Computed values

SnSb<sub>2</sub>S<sub>2</sub>Te<sub>2</sub> (R3m, #160), uniaxial strain ε = +2.4% along [1-100]; DFT (LDA); mean atomic volume: 26.7 A^3/atom